With revPBE, we obtain for the (010) Al2 Ba1 Si2 surface (space group Pnma) (4.3 Å film) a valence band maximum below the vacuum level of 3.16 eV.
With PBE, we obtain for a 2D form of Re2 S3 Se3 W1 (remark: doubtful) a valence band maximum below the vacuum level of 4.46 eV.
Calculations on the (11-20) Br1 Cs1 F6 surface (space group R-3) (4.0 Å film) with PBE yield a valence band maximum below the vacuum level of 8.09 eV.
Calculations on the (11-20) CuPt-ordered Al0.5Ga0.5As surface (space group R3m) (8.1 Å film) with PET-OMat-S (machine-learned potential) yield a specific surface energy of 0.63 J m⁻².